Computed values

compound & space group & theory & remark & energy of mixing from ScIn3O6 and ScAl3O6 in the R3 structure [meV/atom] \\
\hline
ScAlIn2O6 & No. 146 & DFT-PBE & doubtful: it includes the strain energy of another functional's geometry & 24.34 \\